We ran HSE06 on α-tetraselenium tetranitride and found that its calculated least direct gap is 2.74 eV and its calculated band gap with spin-orbit coupling is 2.73 eV.

We ran HSE06 on ZnGe2S2Br2 in Pm, monoclinic and found that its calculated least direct gap is 1.74 eV and its calculated band gap with spin-orbit coupling is 1.59 eV.